DFT results

| Compound | Symmetry | Method | CBM effective mass [mₑ] |
|---|---|---|---|
| Na4P2O7 | P2_12_12_1 | r²SCAN | 0.55 |
| C13H9N3O6S2 | P-1 | r²SCAN+rVV10 | 6.40 |
| PbSnIBr3 | Cmcm | r²SCAN+rVV10 | 0.40 |
| RaSeF | C2/m | r²SCAN+rVV10 | 1.30 |
| CaBiBS4 | C2/m | r²SCAN+rVV10 | 0.47 |
| SrAg2(CO3)2 | P-3 | r²SCAN+rVV10 | 0.66 |
| Ca3MgFe2(CO3)6 | P-1 | r²SCAN+U | 6.20 |
| K4CoP2S8 | P-1 | r²SCAN+rVV10 | 8.70 |
| HoYCBr2 | P3m1 | r²SCAN+rVV10 | 0.50 |
| Li2MnHfO4 | I-4m2 | r²SCAN+U | 0.65 |
| sulvanite-type Cu3VTe4 | P-43m | r²SCAN+rVV10 | 2.10 |
| Tl2CaP4O12 | I-4 | r²SCAN | 1.30 |
| C7H6Cl2N2O | P2_1/c | r²SCAN+rVV10 | 4.10 |
| CsLuNiO3 | Cmcm | r²SCAN+U | 6.10 |
| BaCa(HPO4)2 | P21/c | r²SCAN | 0.52 |
| Cs4(HSeO4)2(H3AsO4)(SeO4) | P2_1 | r²SCAN | 0.61 |
| Pa2SeCl8 | C2/m | r²SCAN+rVV10 | 17.00 |
| CsPaO3 | Pm-3m | r²SCAN | 21.00 |
| Cs2BaUSe4 | P2/m | r²SCAN+rVV10 | 2.80 |
| RbInSb | C2/m | r²SCAN+rVV10 | 0.16 |
| KNaGe2Cl6 | C2/c | r²SCAN+rVV10 | 1.60 |
| FrTbTe2 | R-3m | r²SCAN+rVV10 | 0.44 |
| SrCa2WN4 | Pmn2_1 | r²SCAN | 0.93 |
| La2MgCrO6 | C2/m | r²SCAN+U | 2.40 |